MnTe [P63/mmc], +1.5% shear strain between [0001] and [1-100]
functional: DFT (PBEsol)
mean distance to the nearest neighbour: 2.765 Å
shortest distance from Mn to its first shell of neighbours: 2.762 Å

CuZr [Pm-3m], +2% biaxial strain in the (111) plane, other dimensions held
functional: EAM (force field)
energy relative to the unstrained cell: 11.50 meV/atom
mean in-plane stress, positive in tension: 5.258 GPa

BaSrW2O6 [Fm-3m, No. 225]
functional: DFT (LDA)
remark: doubtful: it includes the strain energy of another functional's geometry
formation energy: -2.78 eV/atom

Zn8S5Se3 [P3m1, No. 156], biaxial ε∥ = +1%, (0001) plane
functional: DFT (r2SCAN)
volume: 21.0 Å³/atom

Li2RhPtGa4 [R-3m, No. 166], biaxial ε∥ = +2%, (0001) plane
functional: DFT (r2SCAN)
density of states within about 0.2 eV of the Fermi level: 0.328 states/eV per atom
energy relative to the unstrained cell: 7.752 meV/atom
mean in-plane stress, positive in tension: 4.300 GPa

HfZr2NbO8 [P-4m2]
functional: DFT (PBEsol)
lattice constant a: 3.564 Å
lattice constant c: 10.21 Å
density: 7.447 g/cm³
mean distance to the nearest neighbour: 2.062 Å

SnSi7C8 [P3m1, No. 156], biaxial ε∥ = +2.4%, (0001) plane
functional: PET-MAD-S 1.6 (machine-learned potential)
energy relative to the unstrained cell: 19.80 meV/atom
mean in-plane stress, positive in tension: 11.55 GPa

In5PAs4 [I-4m2, No. 119], uniaxial [110] strain of +3%
functional: DFT (PBEsol)
energy relative to the unstrained cell: 3.773 meV/atom
uniaxial stress, positive in tension: 1.571 GPa

LiAuF6 [R-3, No. 148], biaxial ε∥ = -0.8%, (0001) plane
functional: DFT (LDA)
lowest optical phonon at the zone centre (negative if imaginary): 171.4 cm⁻¹

SiGe [R-3m], +1% uniaxial strain along [11-20]
functional: PET-MAD-S 1.6 (machine-learned potential)
energy relative to the unstrained cell: 0.803 meV/atom
uniaxial stress, positive in tension: 1.202 GPa

Cr2CoPb [Fm-3m, No. 225]
functional: SevenNet-l3i5 (machine-learned potential)
formation energy: 0.61 eV/atom

TiCoIrAl [Pmmm, No. 47], biaxial ε∥ = +1%, (010) plane
functional: DFT (PBE)
longest distance from Al to its first shell of neighbours: 2.870 Å
strain normal to the (010) plane: -0.922 %